Computed values

GAM run on ordered BeS0.5Te0.5 (I-42d, No. 122) finished: lowest optical phonon at the zone centre (negative if imaginary) = 122.4 cm⁻¹, mean electronic relative permittivity = 6.497, long-wavelength refractive index (mean over directions) = 2.549, birefringence (extraordinary less ordinary index) = 0.008
HSEsol run on Li4RaSb2 (R-3m), +0.5% biaxial strain in the (0001) plane finished: lowest optical phonon at the zone centre (negative if imaginary) = 60.99 cm⁻¹
PBEsol run on 6H-SiC (P63mc), at 7.5 GPa finished: lowest optical phonon at the zone centre (negative if imaginary) = 139.8 cm⁻¹, mean lattice thermal conductivity at 300 K = 428.8 W/(m K), lattice thermal conductivity across the c axis at 300 K = 486.5 W/(m K), lattice thermal conductivity along the c axis at 300 K = 313.4 W/(m K), mean lattice thermal conductivity at 300 K with a single isotope of each element = 490.6 W/(m K); vs expt.: SiC (6H, P63mc): thermal conductivity 4.9 W/(cm K) (293 K, doping 1e17 cm-3), thermal conductivity 4.9 W/(cm K) (single crystal, in the basal plane, 300 K, n-type, N impurity 1e17 per cm3, longitudinal heat flow); SiC (6H, P63mc) at ambient pressure: thermal conductivity 273 W/(m K) (single crystal, along c, 300 K, semi-insulating)
PBEsol run on scheelite-type ZrSiO4, +1.6% (001) biaxial strain finished: lowest optical phonon at the zone centre (negative if imaginary) = 194.4 cm⁻¹
r2SCAN run on BaAs3 (C2/m, No. 12) finished: lowest optical phonon at the zone centre (negative if imaginary) = 42.82 cm⁻¹
PET-OMat-S (machine-learned potential) run on VPd5 (Cmmm) finished: lowest optical phonon at the zone centre (negative if imaginary) = 113.4 cm⁻¹
WC run on AuIn (P63/mmc, No. 194) finished: lowest optical phonon at the zone centre (negative if imaginary) = 68.68 cm⁻¹
PET-OMat-S (machine-learned potential) run on Rb2TiBr4I2 (C2/m) finished: lowest optical phonon at the zone centre (negative if imaginary) = 12.32 cm⁻¹